First-principles data

crystal, space group, functional, result
In3Ga, "Cmcm, #63", r2SCAN, enthalpy of formation 0.05 eV per atom
NaHBrCl, "Cm, #8", r²SCAN with spin–orbit coupling, spin-splitting energy ΔE (VB) 9 meV; k-linear spin-splitting coefficient of the valence band 0.11 eV Å; conduction band spin-splitting energy 0.00 meV